We ran LDA on cesium monoxide [R-3m] and found that its CBM effective mass is 0.35 m_e.
We ran PW91 on chalcopyrite magnesium silicon arsenide [I-42d] and found that its CBM effective mass is 0.36 m_e.
We ran r²SCAN on Li2SbAsO6 [R-3] (ordering with R-3 symmetry, 100% of pairs unlike) and found that its CBM effective mass is 0.49 m_e.
When RuSbS [P21/c] is calculated with GGA-PBE (remark: doubtful), the CBM effective mass is 0.63 m_e.
When Au2CaO4 [I41/a] (lattice fixed to that of SrAu2O4) is calculated with PW91, the CBM effective mass is 2.50 m_e.
We ran PBE+D3 on Ge3Si3N8 [Pm] and found that its CBM effective mass is 0.36 m_e.
We ran r²SCAN on Ti2SrPbO6 [Pmm2] (lattice fixed to that of PbSrHf2O6) (remark: doubtful) and found that its CBM effective mass is 0.99 m_e.
When HfSiO4 [P2] is calculated with GGA-PBEsol, the CBM effective mass is 0.59 m_e.